## anorpiment (As₂S₃), (001) surface plane, S-terminated, with As, S, As, S and S beneath, from the bulk band edges
HSE06 hybrid DFT results
ionisation energy: 6.01 eV

## BaMgF4 in Cmc21, O on F's site, site 4a at 0 0.48 0.35, in the growth that favours it most
r2SCAN with HSE06 band edges results
defect formation energy at mid-gap: 1.39 eV